Computed values

Compound, System, Method, Remark, Shortest bond from adsorbate Ru to surface Ru [Å], Shortest bond from adsorbate C to surface Ru [Å], Shortest bond from adsorbate O to surface Ru [Å], Longest C-C bond length within the adsorbate [Å], Longest Ru-O bond length within the adsorbate [Å], Longest C-O bond length within the adsorbate [Å]
Ru(acac)2(CO)2 adsorbed on Ru(0001) precovered with 4.4 C2H5 per nm², "1.59 nm² cell, acac: acetylacetonate", rev-vdW-DF2, "the layer rearranges into a higher form than its reference, and a lower one may exist; the search may have missed a lower arrangement of the layer", 2.99, 1.91, 2.08, 1.52, 2.15, 1.41